{"compound": "LiFeS2 (lithium iron sulfide)", "space_group": "#33", "method": "PBE", "density ρ [g/cm³]": 2.66, "E_hull (compound itself excluded from the hull) [meV per atom]": 85, "cohesive energy [eV per atom]": 3.91}
{"compound": "Si3B4O12", "space_group": "#36", "method": "r²SCAN", "net spin moment [μ_B/atom]": 0.00}